Computed values

| Crystal | Space group | System | Functional | Remark | Result |
|---|---|---|---|---|---|
| wurtzite BeO | - | boron at the beryllium position, M_tot = 1 μ_B at q = -2, M_tot = 0 μ_B at q = -3, metastable state at q = -2 | DD-r2SCAN | one charge is never the lowest (negative U) | transition level above valence band (-2/-3) 9.27 eV; transition level below conduction band (-2/-3) 2.45 eV |
| N-on-O substitution near the SiO2/polar GaN interfaces | - | 2.6 Å into the amorphous SiO2 from interface 2, the N face, (000-1), of GaN against SiO2, at a site bonded to 2 Si, Fermi level at the VBM of GaN, against N2 molecules and O2 molecules | HSE06 | one site in one model; includes a wider rearrangement of the stack; not checked against measurements | formation energy (charge +3) 2.65 eV |
| polar Pca2₁ phase of ZrO2 with 6.25 cat.% Sc and 6.25 cat.% V | - | fully relaxed, one Zr28Sc2V2O64 SQS, lowest unconstrained polarization switching pathway found for 32 f.u. | r2SCAN | not checked against measurements | switching barrier 6.2 meV per formula unit |
| α-quartz SiO2(0001) with 9.7 F per nm² | - | etch step (*O)2SiF2 + Cl(g) → (*O)SiClF2 + *O• (Cl• breaking the Si-O back bond, from the Si side), 1.44 nm² cell | HSE06-D3(BJ)//r2SCAN+rVV10 with a ωB97M-V cluster correction | r2SCAN+rVV10 missed its lab check on barriers; semilocal DFT tends to lower or remove radicals' barriers; without the halogen atom's spin-orbit coupling | transition-state energy (relative to the separated reactants) 1.60 eV |
| Si (Fd-3m) with V on 1.56% of the Si sites (7.7×10²⁰ cm⁻³) | - | periodic array of neutral dopants, at the undoped r2SCAN lattice, no spin-orbit coupling | r2SCAN | not checked against measurements; its carriers are neither clearly free nor bound | magnetic moment per dopant 2.82 μB; magnetic moment on V 2.13 μB; magnetic moment on V's neighbors -0.06 μB |
| HCO on Rh(111) with 1.9 preadsorbed MeCp ligands per nm² | - | 1.57 nm² surface supercell | optB88-vdW//rev-vdW-DF2 | the same calculation in rev-vdW-DF2 missed its lab check on clean surfaces | formation energy (against CH4(g), H2O(g) and H2(g)) 1.11 eV |
| amorphous Ga-Zn oxide (Ga:Zn = 1:5) | - | O atom (bonded to 4 Zn; 3.03 Å from the defect) at an O vacancy holding one H (charge -1; as H on metal; the missing O was bonded to 4 Zn; nearest metals Zn at 1.9 Å, Zn at 2.0 Å, Zn at 2.1 Å, Zn at 2.2 Å and Zn at 3.4 Å) | r2SCAN | not checked against measurements; a learned potential made the glass; it may ionize in a larger cell; metals trap two of the electrons, and in HSE06 such forms are almost never as stable as charge +1; without the cell's charged background, about 0.2 eV higher per unit of positive charge; with the core hole its sign may differ | initial-state O 1s binding-energy shift (relative to its element's mean in the defect-free film) -0.13 eV; initial-state O 1s binding-energy shift (relative to the same atom without the defect) -0.09 eV |
| [La(C4H5O6)(H2O)8]2+ in water | - | tricapped trigonal prismatic, singlet, ligand bound by 1 carboxyl O, protonated at alcohol O ×2 and carboxyl O; ligand, in any protonation state: L-tartrate | B3LYP-D4/C-PCM with 12 explicit outer waters | - | mean bond length from La to the ligand's carboxyl O 2.616 Å; mean bond length from La to water 2.675 Å; number of hydrogen bonds donated to the outer waters 11; number of hydrogen bonds accepted from the outer waters 6 |
| a free-standing (010) film of 6 cation layers cut from polar orthorhombic (Pca21) ZrO2 | - | polar axis c, 2×1 cell, bare, doped with 2 Gd for Zr and 1 O vacancy per 54 Å² cell, dopants in the second cation layer | r2SCAN+rVV10 | not checked against measurements; the doped film is only metastable | mean change on doping in the bond vectors of cation layer 1 (counted from the face near the dopants) 0.26 Å; mean change on doping in the bond vectors of cation layer 2 (counted from the face near the dopants) 0.61 Å; mean change on doping in the bond vectors of cation layer 3 (counted from the face near the dopants) 0.41 Å; mean change on doping in the bond vectors of cation layer 4 (counted from the face near the dopants) 0.11 Å; mean change on doping in the bond vectors of cation layer 5 (counted from the face near the dopants) 0.05 Å; mean change on doping in the bond vectors of cation layer 6 (counted from the face near the dopants) 0.02 Å |
| reaction WH2Cp2(g) + 4/17 (CH3)3CNH2(g) → W(s) + 62/17 CH3CCH(g) + 2/17 N2(g) | - | - | ωB97M(2) with measured sublimation enthalpies | the same calculation in ωB97M-V missed its lab check | reaction enthalpy at 298 K 5.19 eV |
| polar orthorhombic (Pca21) HfO2 with In on 6.25% of the cation sites and compensating vacancies on 1.56% of the O sites | - | ε = 0% (biaxial), (001) film, Hf30In2O63 SQS supercell, uniform P reversal, spacer and polar layers trading places | r2SCAN+rVV10 | not checked against measurements | switching barrier 69.3 meV per formula unit; energy of the reversed state relative to the start, with the dopants left in place 7.8 meV per formula unit; spontaneous polarization (half the charge switched along c) 50.3 μC/cm² |
| tetragonal BaO3Ti | P4mm | calcium at the barium position | DD-RSH-CAM | the perfect host is probably unstable at 0 K | lowest stable charge 0.00 e |
| SiH3N(CH3)2* → SiH2N(CH3)2* + H* on the Si-terminated NiSi2(111) surface with 5.2 CH2CHCH2/nm² preadsorbed | - | 1.15 nm² surface supercell | optB88-vdW//rev-vdW-DF2 | the same calculation in rev-vdW-DF2 missed its lab check on clean surfaces' barriers; the surface itself rearranges; the layer has a lower arrangement that the search missed; the search may have missed a lower arrangement of the layer; the barrier may be too low, as DFT didn't follow the whole path | activation barrier from the adsorbed reactant 2.09 eV |
| lone Pd adatom at a step of Ag(100) whose edge runs along a close-packed row | - | - | RPBE | the same calculation in r2SCAN+rVV10 missed its lab check on metal adatoms | adsorption energy at the step's foot, from the free atom (negative if bound) -2.629 eV |
| ordered Hf0.5Zr0.5O2 | Pc | defect pair of tungsten at the hafnium position and gallium at the hafnium position, polar orthorhombic phase, Hf and Zr in alternate (001) planes, charge -1, spin 1, about C1 symmetry, nucleus: Zr with 7 O at 2.08 to 2.29 Å, 3.38 Å from the atom with the most spin | r2SCAN on HSE06 geometries | - | net spin on the atom (in its Voronoi cell) 0.009 electrons |
| zinc-blende InP | F-43m | interstitial C, neutral, 2 unpaired electrons, 1e20 defects/cm³ | HSE06 (partly with r2SCAN force constants) + T-matrix and Boltzmann transport | the same calculation in r2SCAN missed its lab check; leaves out scattering by the defect's spin or reorientation; rough, as an atom is too loosely held to be harmonic | lattice thermal conductivity at 200 K 36.1 W/(m K); lattice thermal conductivity at 400 K 20.4 W/(m K); lattice thermal conductivity at 600 K 14.3 W/(m K) |